tetragonal SrAuF4 [I4/mcm, no. 140], Au_Sr^0, 24-atom cell; HSE06 hybrid DFT; density of states within about 0.4 eV of the Fermi level: 0.418 states/eV per atom
RuAl2 [I4/mmm], V substituting for Al, 1 in 18; PET-OMat-S (machine-learned potential); substitution energy: 1.5 eV
tetragonal Cd4FeOTe4 [I-4, no. 82]; r2SCAN meta-GGA; formation energy: -0.5 eV/atom
orthorhombic SrLaAgSeTe2 [Cmcm, no. 63], As_Se, 1 in 6; optPBE-vdW (remark: doubtful); net spin moment of the cell: 0.310 μB; largest spin moment on one atom: 0.057 μB
tetragonal ScNb2Si2(100) surface [P4/mbm, no. 127], 17.1 Å film; DFT-LDA; theoretical band gap: 0.0 eV
tetragonal Zr5Al3(101) surface [I4/mcm, no. 140], 4.8 Å film; HSE06 hybrid DFT (remark: doubtful: it includes the strain energy of another functional's geometry); surface energy: 1.7 J/m2
Mg2Cd3S5 [R-3m], (11-20) surface, 5.6 Å film; SevenNet-l3i5 (machine-learned potential); surface energy: 0.7 J/m2
tetragonal HfCoIn5 [P4/mmm, no. 123], Co_In^0 (12-fold site), 28-atom cell, from the pure elements; MACE-MPA-0 (machine-learned potential); formation energy: 0.1 eV
SrCu, slab cut parallel to the (11-20) plane, about 8 Å thick; r2SCAN meta-GGA; work function: 2.8 eV
fluorite-type cobalt disilicide, Ir_Si, 1 in 32; vdW-DF3-opt1 (remark: doubtful); substitution energy: 1.0 eV
monoclinic Fe2PtNi4(010) surface [Cm, no. 8], 6.4 Å film; EAM (force field); surface energy: 2.3 J/m2
Ti4MnRh3 [P4/mmm], (110) surface, 6.3 Å film; r²SCAN+rVV10; work function: 4.5 eV
trigonal Ga3NPSb(11-20) surface [P3m1, no. 156], 5.6 Å film; r2SCAN meta-GGA; electron affinity: 4.4 eV
tetragonal LiTl4F5 [I4/m, no. 87], O_F (2-fold site), 1 in 15; DFT (PBEsol); lattice constant a: 9.227 Å; lattice constant c: 4.006 Å; mean distance from the doped site to its 2 nearest neighbours: 2.073 Å; change in volume per atom: -3.682 %
trigonal GeBi4Te7 [P-3m1, no. 164], Ru_Ge, 1 in 4; r²SCAN+rVV10; lattice constant a: 4.344 Å; lattice constant c: 24.36 Å; mean distance from the doped site to its 6 nearest neighbours: 2.737 Å; change in volume per atom: -0.948 %
hexagonal MnFe5 [P6/mmm, no. 191]; PBEsol+SOC; theoretical band gap: 0.0 eV